Simulation summary

compound	space group	system	functional	remark	result
gallium(III) arsenide (GaAs)	F-43m	interstitial Na at the (110) antiphase boundary, boundary laterally shifted from the ideal geometry, q = +1, referenced to the defect's lowest-energy bulk site	PBEsol on rescaled r2SCAN geometries (VASP)	not checked against measurements	E<sub>seg</sub> (1.0 Å from the fault midplane, coordinated by 5 Ga + 5 As) -0.010 eV; E<sub>seg</sub> (3.0 Å from the fault midplane, coordinated by 4 Ga + 6 As) -0.084 eV
gaseous Ti(CH2Ph)Cl3⁻	-	doublet, anion of: (benzyl)trichlorotitanium	ωB97X-D3(BJ)	-	Ti Hirshfeld charge 0.31 e; Hirshfeld charge on the benzyl ligand -0.37 e; lowest Cl Hirshfeld atomic charge -0.33 e; highest net charge on an individual chlorine atom from Hirshfeld population analysis -0.29 e; Hirshfeld spin density on Ti 0.91; Hirshfeld spin population on the benzyl ligand 0.01
reactant complex of the gas-phase oxygen transfer Rh(EtCp) + N2O → RhO(EtCp) + N2	-	2S+1 = 3	PW6B95-D3(BJ)//ωB97X-D3(BJ)	not checked against measurements	enthalpy change from the free reactants at 298 K -73.9 kJ/mol
crystalline Si<sub>3</sub>Ge (P-4m2) with 1.9×10²⁰ cm⁻³ of Bi impurities at 1.56% Ge-site occupancy	-	ordered alloy, periodically repeated neutral dopants, lattice constants fixed at the undoped r2SCAN values, no SOC	TASK on r2SCAN geometries	not checked against measurements; the sampled k-points may miss some valleys	Fermi level position above the CBM 0.268 eV
hafnia (HfO<sub>2</sub>)	-	O primary knock-on atom (PKA), baddeleyite-type monoclinic cell, a < b < c, β = 99°, recoil atom bonded to 3 Hf, 192-atom supercell at 0 K, PKA direction [-0.48 0.21 1], 46° off the direction to a bonded neighbour, impact parameter 1.1 Å to the O atom 2.5 Å ahead, single trajectory, PKA energy 88.7 eV	PBEsol on r2SCAN geometries	not checked against measurements; the pseudopotentials are a few % off in the closest collision	trajectory maximum of E<sub>pot</sub> − E<sub>pot</sub>(perfect crystal) 60.48 eV
cleavage of the Ga–O bond by aqueous HF<sub>2</sub>⁻ in the GaF<sub>2</sub>(H<sub>2</sub>O)-OGa(OH)<sub>2</sub>(H<sub>2</sub>O) cluster model of Ga<sub>2</sub>O<sub>3</sub>	-	explicit solvation by 3 further H2O, 1 mol dm⁻³ etchant, mechanism in which the metal first coordinates the new ligand	PBE0-D3(BJ)/SMD//B3LYP-D4	this method missed its lab check; includes the metal's uptake of water; the metal may hold too few waters; forms with a further bridge, which can be much lower, were left out	G(product complex) − G(separated reactants) at 25 °C -24.7 kJ/mol
gaseous ZnEt(SiMe3)	-	name: ethyl(trimethylsilyl)zinc	G0W0@ωB97X-D3(BJ)//ωB97X-D3(BJ)	not checked against measurements	electron binding energy of occupied level 2, numbered downward from the highest with degenerate levels taken together 10.4 eV; electron binding energy of occupied level 3, numbered downward from the highest with degenerate levels taken together 10.7 eV; electron binding energy of occupied level 4, numbered downward from the highest with degenerate levels taken together 12.1 eV; electron binding energy of occupied level 5, numbered downward from the highest with degenerate levels taken together 12.4 eV; electron binding energy of occupied level 6, numbered downward from the highest with degenerate levels taken together 13.6 eV; electron binding energy of occupied level 7, numbered downward from the highest with degenerate levels taken together 14.1 eV
sodium-doped HfO<sub>2</sub>, antipolar orthorhombic phase (Pbca), 6.25% of cation sites doped, 4.69% of oxygen sites vacant as compensation	-	zero stress, one Hf<sub>30</sub>Na<sub>2</sub>O<sub>61</sub> special quasirandom structure (SQS)	HSE06 on r2SCAN+rVV10 geometries	not checked against measurements	ΔE<sub>HOMO</sub> relative to the polar Pca2_1 phase, aligned at the anions -0.12 eV; conduction-band offset relative to the polar Pca21 phase (anion-aligned) -0.05 eV